Simulation summary

Task: estimate the BEEF-vdW result for triclinic VTaO5 in P-1.
Answer: alloy formation enthalpy from the C2/c parent compounds Ta2O5 and V2O5 21.58 meV atom⁻¹